Computed values

When TaW3Pt2 (Cmmm) is calculated with DFT-LDA, the ΔEf is -0.19 eV atom⁻¹.
We ran DFT-LDA on Rb3KCd2Pb2 (Pm) (remark: doubtful: the gap is so narrow that the bands may be crossed or inverted) and found that its calculated bandgap energy is 0.06 eV.
We ran r²SCAN on W2Ru (P-3m1) and found that its electronic DOS in a window of about ±0.2 eV centered on the Fermi energy is 1.001 states/eV per atom, its GH is 85.15 GPa, its VRH Young's modulus is 234.0 GPa, its stiffness matrix element C11 is 461.7 GPa, its stiffness matrix element C12 is 282.4 GPa and its stiffness matrix element C13 is 201.7 GPa.
When ordered In0.5Ga0.5Cl3 (C2) (in the InAlCl6 lattice) is calculated with rev-vdW-DF2, the GH is 10.44 GPa, the VRH Young's modulus is 26.81 GPa and the ν_VRH is 0.284.